DFT results

According to DFT-PBEsol, BaPO₃ [P2₁/c, #14] has a shortest Ba–neighbor distance in the first coordination shell of 2.699 angstrom and a maximum distance from Ba to its first-shell neighbors of 2.989 angstrom.
At the MACE-MPA-0+D3(BJ) (machine-learned potential) level, Ga2Al5As7 [C2] (C2 order with 48% unlike pairs) shows a mean atomic volume of 22.8 Å³ per atom.
According to DFT-PBEsol, VPd₃ [I4/mmm, #139] has a magnetic moment per atom of 0.23 μ_B/atom.
At the DFT-PBE level, Rb₂FBr [P4/mbm, #127] (uniaxial strain ε = +1% along [100]) shows a conduction-band effective mass of 0.42 m₀.